Simulation summary

## tetragonal Sr₂TiRuO₆ (space group I4/m), at 10 GPa
DFT-r2SCAN results
volume: 11.4 Å³ per atom